We ran r2SCAN+rVV10 on the reaction Si-H* + AlH3(NMe3) → Si-AlH2(NMe3)* + H2 (ligand exchange on a hydrogen-ended surface) on H:Si(100)-2×1 with both atoms of every dimer singly terminated (slab area 1.18 nm² per cell) and found that its μ_z(TS) − μ_z(initial surface) per cell with z pointing out of the surface is 0.96 e Å, its TS partial charge on the reacting Si atom (Hirshfeld partitioning) is -0.02 e, its TS partial charge on the reacting Al atom (Hirshfeld partitioning) is 0.29 e and its Δμ_⊥ per cell after the step vs. the surface before it (positive outward, any gas product removed) is 0.65 e Å.
When the reaction O-AlCl2* + H2O → O-AlCl(OH)* + HCl (co-reactant's ligand exchange; following O-H* + AlCl3 → O-AlCl2* + HCl; the grafted Al is bonded to one O and one OH of the surface) on a-HfO2 at a surface coverage of 6.7 OH/nm² (slab area 1.19 nm² per cell) is calculated with r2SCAN+rVV10 (remark: one patch of a glass that a learned potential made), the Δμ_⊥ per cell after the step vs. the surface before it (positive outward, any gas product removed) is 0.29 e Å.
We ran r2SCAN+rVV10 on the etch step *Al + *OH + HBr(g) → *Al-Br + H2O(g) (HBr turning OH into H2O) on hydroxyl-covered α-phase Al2O3(0001), terminal OH 5.1 nm⁻², bridging OH 5.1 nm⁻² (supercell cross-section 1.37 nm²) (remark: other bonds change too; the saddle covers only a later part of the step) and found that its change in the slab's outward dipole per simulation cell on going from the unreacted surface to the saddle point is 0.47 e Å.
When the reaction N-SiH(NH2)(NMe2)* + NH3 → N-SiH(NH2)2* + HNMe2 (co-reactant's ligand exchange; following N-H* + SiH(NMe2)3 → N-SiH(NMe2)2* + HNMe2 and then N-SiH(NMe2)2* + NH3 → N-SiH(NH2)(NMe2)* + HNMe2; the grafted Si is bonded to one NH of the surface) on (0001) surface of β-Si3N4 covered with NH2 (6.0 nm⁻²) and NH (6.0 nm⁻²) (slab area 1.50 nm² per cell) is calculated with r2SCAN+rVV10, the Δμ_⊥ per cell after the step vs. the surface before it (positive outward, any gas product removed) is 0.20 e Å.
When the reaction WF6 → WF5* + F* (dissociative adsorption) on clean α-quartz SiO2(0001) with its dangling bonds closed by Si-O-Si linkages (slab area 1.44 nm² per cell) is calculated with r2SCAN+rVV10 (remark: another bond may react more easily; may be largely strain), the change in the supercell's outward dipole moment upon forming the adsorbed products from the surface before the step is -0.33 e Å.
When the etch step (*Ge)GeH(OH)2 + HF(g) → *GeH + GeHF(OH)2(g) (HF breaking the last Ge-Ge back bond) on H-terminated Ge(111) (one H per surface Ge atom) (supercell cross-section 1.25 nm²) is calculated with r2SCAN+rVV10, the change in the slab's outward dipole per simulation cell on going from the unreacted surface to the saddle point is -0.11 e Å, the Hirshfeld charge at the saddle point on the F atom taking part in the reaction is -0.24 e, the Hirshfeld charge at the saddle point on the H atom taking part in the reaction is 0.00 e and the change in supercell dipole along the outward surface normal, from the pre-reaction surface to the post-reaction surface free of gaseous products is 0.03 e Å.
When the etch step *ZnF + *O + HF(g) + H2O(g) → *ZnF-F + *O-H + H2O(g), where F is shared with Zn and Zn (HF splitting its H-F bond over ZnF and O, with H2O as the proton's relay) on wurtzite ZnO(0001) fluorinated with 5.6 bridging F nm⁻² (1.08 nm² cell, site where one oxygen atom initially has bonds of 1.94, 2.01, 2.04 and 2.05 Å to zinc) is calculated with r2SCAN+rVV10 (remark: the polar slab has an unscreened field; the saddle covers only a later part of the step), the change in the slab's outward dipole per simulation cell on going from the unreacted surface to the saddle point is -0.17 e Å.
When the etch step (*Ge)(*Si)(*SiH)GeF + HF(g) → (*Ge)(*SiH)GeF2 + *SiH (HF breaking the Ge-Si back bond) on (2×1) Si0.5Ge0.5(100) with one hydrogen atom chemisorbed on each atom of the surface dimers (Ge centre, starting bond lengths Ge–F 1.77 Å, Ge–Si 2.40 Å, Ge–Si 2.46 Å, Ge–Ge 2.44 Å, 2.40 Å bond cleaved, surface area per cell 1.22 nm²) is calculated with r2SCAN+rVV10 (remark: one random arrangement of the alloy), the change in the slab's outward dipole per simulation cell on going from the unreacted surface to the saddle point is -0.07 e Å, the Hirshfeld charge at the saddle point on the Si atom taking part in the reaction is -0.04 e, the Hirshfeld charge at the saddle point on the Ge atom taking part in the reaction is 0.28 e, the Hirshfeld charge at the saddle point on the F atom taking part in the reaction is -0.14 e, the Hirshfeld charge at the saddle point on the H atom taking part in the reaction is 0.05 e and the μ_⊥(products adsorbed) − μ_⊥(initial surface) per cell, positive toward the vacuum is -0.16 e Å.